Calculated properties

With DD-PBE0 on HSE06 geometries, we obtain for Mg on Hf's site in HfO2 (Pca21) (charge -1, spin 1/2, about C1 symmetry, nucleus: Hf with 7 O at 2.02 to 2.26 Å, 2.26 Å from the atom with the most spin) (remark: this charge is never the stable one; the electron may be partly the host's own; the isotropic part lacks core polarization) an A<sub>iso</sub>(¹⁷⁷Hf) of -14.9 MHz and a ¹⁷⁷Hf anisotropic hyperfine parameter b (A∥ = a + 2b) of -0.67 MHz.
With DD-PBE0 on HSE06 geometries, we obtain for N<sub>O</sub>-Al<sub>Zr</sub> in ordered Hf<sub>0.5</sub>Zr<sub>0.5</sub>O<sub>2</sub> (Pc) (polar orthorhombic phase, Hf and Zr in alternate (001) planes, charge +1, spin 1/2, on the O site with 1 Hf and 2 Zr at a mean 2.11 Å, about C1 symmetry, nucleus: Hf with 7 O at 2.05 to 2.27 Å, 3.06 Å from the atom with the most spin) (remark: the isotropic part lacks core polarization) an A<sub>iso</sub>(¹⁷⁷Hf) of 28.6 MHz and a ¹⁷⁷Hf anisotropic hyperfine parameter b (A∥ = a + 2b) of 2.36 MHz.